When an isolated slab with 6 metal-atom layers built from bulk P21/c ZrO₂ in the (1̄11) orientation (bare, doped with 1 Hf for Zr per 44 Å² cell, dopants in the outermost cation layer) is calculated with one-shot HSE06 on r²SCAN+rVV10 orbitals and geometries (remark: not checked against measurements; the k-mesh can miss a band edge), the ionisation energy (face near the dopants) is 7.62 eV, the ionisation energy (far face) is 7.56 eV, the electron affinity (face near the dopants) is 2.57 eV, the electron affinity (far face) is 2.51 eV and the calculated band gap (counting any surface states) is 5.0 eV.

We ran one-shot HSE06 on r²SCAN+rVV10 orbitals and geometries on a freestanding (001)-oriented film of SnO₂ in the α-PbO₂ structure (Pbcn, 3 cation layers thick) (indexed on a 4.7 × 5.7 × 5.2 Å cell, bare) (remark: not checked against measurements; the k-mesh can miss a band edge) and found that its ionisation energy (mean of both faces) is 8.38 eV, its electron affinity (mean of both faces) is 6.19 eV and its calculated band gap (counting any surface states) is 2.2 eV.

We ran one-shot HSE06 on r²SCAN+rVV10 orbitals and geometries on an isolated slab with 6 metal-atom layers built from bulk P21/c HfO₂ in the (1̄11) orientation (with 2 H2O taken up on each face, doped with 2 La for Hf and 1 O vacancy per 44 Å² cell, dopants in the second cation layer) (remark: not checked against measurements; sensitive to the arrangement of H; the k-mesh can miss a band edge) and found that its ionisation energy (face near the dopants) is 6.88 eV, its ionisation energy (far face) is 7.21 eV, its electron affinity (face near the dopants) is 1.24 eV, its electron affinity (far face) is 1.57 eV and its calculated band gap (counting any surface states) is 5.6 eV.